DFT results

Co2TaAl (P4/mmm) was studied in r2SCAN meta-GGA, where its density equals 10.30 g/cm³, its energy above competing phases equals 141 meV/atom, its cohesive energy equals 5.61 eV/atom and its states at Fermi level equals 0.35 per eV per atom.

Within r2SCAN meta-GGA, K2B3N4H (P21/c, monoclinic) is found to have a density of 2.09 g/cm³, an energy above competing phases of -4 meV/atom and a cohesive energy of 5.13 eV/atom.

Cs2FeAlO4 (F-43m, cubic) was studied in r²SCAN+U, where its density equals 4.70 g/cm³.

Within r2SCAN meta-GGA, Nb5Si3 (I4/mcm) is found to have a density of 7.07 g/cm³, an energy above competing phases of -61 meV/atom, a cohesive energy of 6.51 eV/atom and a states at Fermi level of 0.37 per eV per atom. In the lab, Nb5Si3 (I4/mcm) shows a density of 7.19 g/cm³ (β, X-ray).